We ran a hydrogen-like model (on r2SCAN+rVV10's band mass) on a Cu atom occupying a Ge lattice site (Cu_{Ge}) in PtGe2Te2I4 [P-3m1, trigonal] (remark: a hydrogen-like estimate) and found that its Cu acceptor level above the valence band maximum is 0.04 eV and its min(ET − EV, EC − ET) for the deepest defect level is 0.04 eV.